Simulation summary

We ran r²SCAN+SOC on Zn_Pd (15-fold site) in orthorhombic V3Pd4 (Cmmm, no. 65) (1 in 16) and found that its substitution energy is -0.4 eV.